{"compound": "monoclinic Nb2Ta2Si3Ge", "space_group": "Pm, #6", "system": "biaxially strained by +0.75% in the (001) plane", "method": "DFT (LDA)", "DOS within ~0.2 eV of EF [states/eV per atom]": 0.427}
{"compound": "W2In2PGe", "space_group": "Amm2", "method": "DFT (LDA)", "DOS within ~0.2 eV of EF [states/eV per atom]": 0.462}
{"compound": "orthorhombic W3TaN4", "space_group": "Amm2, #38", "system": "biaxially strained by +2% in the (001) plane", "method": "DFT (r2SCAN)", "DOS within ~0.2 eV of EF [states/eV per atom]": 0.454, "E_strain [meV per atom]": 19.88, "mean in-plane stress σ∥ (positive = tensile) [GPa]": 15.12}
{"compound": "trigonal ZrSi3C2Ge2", "space_group": "P3m1, #156", "method": "rVV10", "DOS within ~0.2 eV of EF [states/eV per atom]": 0.316}
{"compound": "Cr2GaC MAX phase", "space_group": "P63/mmc", "method": "DFT-PBEsol", "DOS within ~0.2 eV of EF [states/eV per atom]": 0.827}
{"compound": "RuCoNi2Al4", "space_group": "R-3m", "method": "DFT (r2SCAN)", "DOS within ~0.2 eV of EF [states/eV per atom]": 0.229, "electron spin polarization in an energy window around EF [%]": 27.06, "maximum atom-resolved spin moment [μB]": 1.232}
{"compound": "cubic IrV3", "space_group": "Pm-3n, #223", "system": "same cell size and shape as Ti3Ir", "method": "DFT-PBE", "remark": "doubtful", "DOS within ~0.2 eV of EF [states/eV per atom]": 0.745}
{"compound": "cubic RhMn3N", "space_group": "Pm-3m, #221", "method": "DFT (r2SCAN)", "remark": "doubtful: a missing or small moment may come from starting with too little spin, or none", "DOS within ~0.2 eV of EF [states/eV per atom]": 1.290}
{"compound": "trigonal Nb2WC3", "space_group": "P-3m1, #164", "system": "at p = 10 GPa", "method": "rev-vdW-DF2", "DOS within ~0.2 eV of EF [states/eV per atom]": 0.400}
{"compound": "BaAg5", "space_group": "P6/mmm", "system": "+1.6% biaxial strain in the (0001) plane, other dimensions held", "method": "DFT-PBEsol", "remark": "doubtful", "DOS within ~0.2 eV of EF [states/eV per atom]": 0.517}
{"compound": "IrRhCo2", "space_group": "P3m1", "method": "revTPSS", "remark": "doubtful: the average over energy may be far from the value at the Fermi level itself, and can even change the other way", "DOS within ~0.2 eV of EF [states/eV per atom]": 1.025}
{"compound": "trigonal WVTiN3", "space_group": "P3m1, #156", "method": "DFT-PBEsol", "DOS within ~0.2 eV of EF [states/eV per atom]": 0.506}
{"compound": "monoclinic PtCoFe", "space_group": "C2/m, #12", "system": "biaxially strained by +3% in the (100) plane", "method": "rSCAN", "DOS within ~0.2 eV of EF [states/eV per atom]": 0.749, "electron spin polarization in an energy window around EF [%]": -63.53, "maximum atom-resolved spin moment [μB]": 3.077}
{"compound": "Ga2CuSn", "space_group": "Pmm2", "method": "DFT (LDA)", "DOS within ~0.2 eV of EF [states/eV per atom]": 0.314}
{"compound": "monoclinic MoWAl2", "space_group": "C2/m, #12", "system": "biaxially strained by -2% in the (001) plane", "method": "DFT (r2SCAN)", "DOS within ~0.2 eV of EF [states/eV per atom]": 0.495, "average electron speed at the Fermi level [10⁵ m/s]": 7.027, "E_strain [meV per atom]": 16.92, "mean in-plane stress σ∥ (positive = tensile) [GPa]": -8.992}
{"compound": "rhombohedral CoRu", "space_group": "R-3m, #166", "method": "vdW-DF-cx", "remark": "not the ground state", "DOS within ~0.2 eV of EF [states/eV per atom]": 1.386, "average electron speed at the Fermi level [10⁵ m/s]": 4.058, "electron spin polarization in an energy window around EF [%]": 7.94, "maximum atom-resolved spin moment [μB]": 0.408}
{"compound": "orthorhombic MoTi2NbC4", "space_group": "Cmm2, #35", "method": "rSCAN", "DOS within ~0.2 eV of EF [states/eV per atom]": 0.750}
{"compound": "hexagonal ReWS4", "space_group": "P-6m2, #187", "method": "rev-vdW-DF2", "DOS within ~0.2 eV of EF [states/eV per atom]": 0.632}
{"compound": "tetragonal Si (elemental silicon)", "space_group": "I4/mmm, #139", "system": "Immm starting geometry", "method": "RPBE", "DOS within ~0.2 eV of EF [states/eV per atom]": 0.401, "average electron speed at the Fermi level [10⁵ m/s]": 17.86}
{"compound": "tetragonal AlRuLa2O6", "space_group": "P4/mmm, #123", "method": "DFT-PBEsol", "DOS within ~0.2 eV of EF [states/eV per atom]": 0.372, "maximum atom-resolved spin moment [μB]": 0.000}
{"compound": "tetragonal NiLaSi", "space_group": "I41md, #109", "method": "DFT-PBEsol", "DOS within ~0.2 eV of EF [states/eV per atom]": 0.744}
{"compound": "rhombohedral HfVCN", "space_group": "R3m, #160", "system": "uniaxially strained by -1% along [1-100]", "method": "DFT-PBEsol", "DOS within ~0.2 eV of EF [states/eV per atom]": 0.430, "average electron speed at the Fermi level [10⁵ m/s]": 4.145, "E_strain [meV per atom]": 1.481, "uniaxial stress (tension positive) [GPa]": -4.595}
{"compound": "tetragonal WO2 (tungsten(IV) oxide)", "space_group": "P42/mnm, #136", "system": "same cell size and shape as RuO2", "method": "DFT (r2SCAN)", "DOS within ~0.2 eV of EF [states/eV per atom]": 0.746}
{"compound": "BaScGa8", "space_group": "C2/m", "method": "DFT-PBEsol", "remark": "doubtful", "DOS within ~0.2 eV of EF [states/eV per atom]": 0.385}
{"compound": "rhombohedral Ta2CSi", "space_group": "R-3m, #166", "method": "LAK", "DOS within ~0.2 eV of EF [states/eV per atom]": 0.638, "average electron speed at the Fermi level [10⁵ m/s]": 5.374}
{"compound": "FeNbTe2Se2", "space_group": "P-6m2", "method": "LDA (VWN)", "DOS within ~0.2 eV of EF [states/eV per atom]": 0.936, "electron spin polarization in an energy window around EF [%]": -12.99, "maximum atom-resolved spin moment [μB]": 1.858}
{"compound": "hexagonal PbTaS2", "space_group": "P63/mmc, #194", "method": "DFT-PBE", "remark": "doubtful", "DOS within ~0.2 eV of EF [states/eV per atom]": 0.370}
{"compound": "antiperovskite Sc3BPb", "system": "+4.5% shear, axes [110] and [001]", "method": "DFT (r2SCAN)", "DOS within ~0.2 eV of EF [states/eV per atom]": 0.218, "E_strain [meV per atom]": 8.418, "shearing stress [GPa]": 2.932}
{"compound": "body-centered cubic vanadium metal", "method": "WC+SOC", "DOS within ~0.2 eV of EF [states/eV per atom]": 1.728, "average electron speed at the Fermi level [10⁵ m/s]": 4.091}
{"compound": "cubic Te (tellurium)", "space_group": "Pm-3m, #221", "system": "at p = 1.5 GPa", "method": "LDA+SOC", "DOS within ~0.2 eV of EF [states/eV per atom]": 0.554}
{"compound": "Y3Sc3FeSb2", "space_group": "Amm2", "system": "+1% uniaxial strain along [010]", "method": "DFT (r2SCAN)", "DOS within ~0.2 eV of EF [states/eV per atom]": 0.946, "E_strain [meV per atom]": 0.616, "uniaxial stress (tension positive) [GPa]": 0.793}
{"compound": "orthorhombic Ru2PbBaO6", "space_group": "Imm2, #44", "method": "SCAN", "DOS within ~0.2 eV of EF [states/eV per atom]": 0.246, "electron spin polarization in an energy window around EF [%]": -98.53, "maximum atom-resolved spin moment [μB]": 1.352}